Within MACE-MPA-0 (machine-learned potential), the tantalum silicide Ta7Si (I4/mmm) is found to have a bulk modulus of 206 GPa. Within PET-OMAD-S (machine-learned potential), intermetallic AuCd5 (P2_1/m) (remark: doubtful: it relaxed to a cell whose proportions differ from the given one's by over 8%) is found to have a bulk modulus of 71 GPa. Within MACE-MPA-0 (machine-learned potential), intermetallic Co8Ga (I4/mmm) is found to have a bulk modulus of 180 GPa. BaCdBiH (P4/nmm) (on the lattice of BaCdBiF) was studied in GGA-PBEsol, where its bulk modulus equals 30 GPa. Within PET-OMAD-S (machine-learned potential), ordered BaS0.25Se0.75 (Cmmm) is found to have a bulk modulus of 40 GPa. Within SevenNet-0 (machine-learned potential), Fe4Pt3Pd2 (C2/m) is found to have a bulk modulus of 175 GPa. Within GGA-PBEsol, Na2Cd2PSb (R3m) is found to have a bulk modulus of 42 GPa. Ni5PdAl2 (I4/mmm) was studied in PET-OMat-S (machine-learned potential), where its bulk modulus equals 179 GPa. Within r²SCAN, Ti3GaC (Pm-3m) is found to have a bulk modulus of 164 GPa. Within PET-OMAD-S (machine-learned potential), the rubidium niobium sulfide Rb3Nb2S11 (C2/c) is found to have a bulk modulus of 12 GPa. intermetallic CoMn (Pnma) was studied in GGA-PBEsol, where its bulk modulus equals 310 GPa. Within PET-MAD-S 1.6 (machine-learned potential), Ca4SrTe5 (R-3m) is found to have a bulk modulus of 40 GPa. Within r²SCAN, intermetallic La2Rh4CuBi3 (P-4m2) is found to have a bulk modulus of 112 GPa. Within rev-vdW-DF2, Bi2S2Se (R3m) is found to have a bulk modulus of 36 GPa. Cd5ZnSTe5 (Pmm2) was studied in PET-OMat-S (machine-learned potential), where its bulk modulus equals 38 GPa. intermetallic Gd3Cd7 (Cmmm) was studied in MACE-MPA-0 (machine-learned potential), where its bulk modulus equals 49 GPa.